Simulation summary

Task: estimate the r²SCAN+rVV10 result for YLa2O3 in #12.
Answer: net magnetic moment μ 0.00 Bohr magnetons per atom

Q: What does r²SCAN give for Al2CdO4 in #160?
A: The calculated E_g^dir is 3.26 eV.